{"compound": "2H-aluminum nitride", "system": "Ge-Ca pair (Ge_{Al}–Ca_{Al}), charge -1, spin 1/2, about C1 symmetry, nucleus: Al with 4 N at 1.88 to 1.90 Å, 5.15 Å from the atom with the most spin", "method": "HSE", "remark": "this charge is never the stable one; the isotropic part lacks core polarization", "isotropic ²⁷Al HFCC [MHz]": 14.6, "²⁷Al dipolar hyperfine coupling b (A∥ = a_iso + 2b) [MHz]": 0.54}
{"compound": "α-aluminum oxide", "space_group": "R-3c", "system": "N-Mg pair (N_{O}–Mg_{Al}), charge +3, spin 1/2, about C1 symmetry, nucleus: Al with 6 O at 1.84 to 1.97 Å, 2.73 Å from the atom with the most spin", "method": "DD-PBE0 on HSE06 geometries", "remark": "the isotropic part lacks core polarization", "isotropic ²⁷Al HFCC [MHz]": 17.3, "²⁷Al dipolar hyperfine coupling b (A∥ = a_iso + 2b) [MHz]": 2.33}